As on N's site in wurtzite GaN in P63mc (charge +1, spin 1/2, about C1 symmetry, nucleus: Ga with 3 N at 1.91 to 1.93 Å and 1 As at 2.31 Å, 2.31 Å from the atom with the most spin) was studied in DD-PBE0 on HSE06 geometries (remark: the isotropic part lacks core polarization), where its isotropic ⁶⁹Ga hyperfine coupling a equals -60.4 MHz and its axial ⁶⁹Ga hyperfine coupling b (A∥ = a + 2b) equals 14.1 MHz.